PBEsol (partly with r²SCAN force constants) + T-matrix and Boltzmann transport run on 4H-SiC, Li atom occupying a C lattice site, 4H polytype, C k site, charge state +1, off-site Li resembling an interstitial-vacancy pair, free-carrier scattering neglected, defect concentration 1×10²⁰ cm⁻³, directionally averaged (remark: the same calculation in r2SCAN missed its lab check on dopants that give free carriers; the defect's scattering is probably a little low; from a small supercell, whose images affect the defect strongly; sensitive to a small gap between the defect's levels) finished: κ_lat at 300 K with the defect modeled as a pure force-constant perturbation = 125 W m-1 K-1